DFT results

ordered AgIn0.5Ga0.5O2 [R-3m, #166], 2:2 superlattice; DFT (PBEsol); mean lattice thermal conductivity at 300 K: 11.77 W/(m K); lattice thermal conductivity across the c axis at 300 K: 10.25 W/(m K); lattice thermal conductivity along the c axis at 300 K: 14.81 W/(m K); mean lattice thermal conductivity at 300 K with a single isotope of each element: 11.85 W/(m K)
ordered Sn0.5Ge0.5O2 [Cmmm, #65], under biaxial strain of -1.5% in the (001) plane; r2SCAN meta-GGA; volume: 10.5 Å³ per atom
Al3P2Sb [I-4m2, #119], uniaxial strain ∥ [001]: +2%; HSE06 hybrid DFT; calculated band gap: 1.46 eV
gold indium selenide AuInSe2 [R3m, #160]; DFT (PBEsol); calculated band gap: 0.00 eV
indium tin antimonide InSnSb [F-43m, #216], with the lattice vectors of AgSnSb; HSE06 hybrid DFT; density of states within about 0.2 eV of the Fermi level: 0.520 states/eV per atom; mean Fermi velocity: 12.81 10⁵ m/s
barium zinc aluminum germanide BaZn2AlGe [Imm2, #44]; DFT-LDA; formation energy: -0.37 eV per atom
ordered YGa0.5Al0.5N2 [I-4, #82]; AM05; calculated band gap: 2.54 eV
ordered InP0.2As0.4Sb0.4 [Imm2, #44]; HSE06 hybrid DFT; calculated smallest direct gap: 0.277 eV